First-principles data

- low-cristobalite SiO2(101) carrying 4.9 single silanol (≡Si–OH) sites per nm², etch step (*O)3TiF + HF(g) + H2O(g) → (*O)2TiF2···*OH + H2O(g) (HF adding across the Ti-O back bond, with H2O as the proton's relay; Ti in place of the reacting Si atom), simulation box with 1.63 nm² in-plane area: r²SCAN+rVV10 (remark: not checked against measurements; a lower adsorbed state, with the proton already passed, may exist) E_coads (both molecules before reaction, negative when bound) -1.62 eV
- Si(100)-(2×1), with one H on each dimer atom, etch step (*Si)2(*SiH)SnF + HF(g) + H2O(g) → (*Si)(*SiH)SnF2 + *SiH + H2O(g) (HF breaking the Sn-Si back bond, with H2O as the proton's relay; Sn in place of the reacting Si atom), 1.18 nm² cell: RPBE//r²SCAN+rVV10 (remark: not checked against measurements) E_coads of both molecules before reaction (negative if bound) -0.47 eV, reaction energy ΔE = E(separated products) − E(separated reactants) 0.27 eV, reaction energy to the adsorbed products, referenced to the separated reactants, excluding desorption 0.24 eV, reaction energy of the product desorption step 0.03 eV
- (0001) face of beta-Si3N4 carrying 6.0 OH and 6.0 NH groups per square nanometer, etch step (*N)2(*NH)SiF + HF(g) + H2O(g) → (*N)2SiF2···*NH2 + H2O(g) (HF adding across the Si-N back bond (to *NH), with H2O as the proton's relay), simulation box with 1.50 nm² in-plane area: HSE06-D3(BJ)//r²SCAN+rVV10 with a ωB97M-V cluster correction (remark: not checked against measurements; the surface is metastable, as it has a lower form) E_coads (both molecules before reaction, negative when bound) -1.05 eV, reaction energy ΔEr (free reactants → free products) 0.32 eV, E(adsorbed products) − E(separated reactants) -0.12 eV, energy required to desorb the volatile reaction product 0.45 eV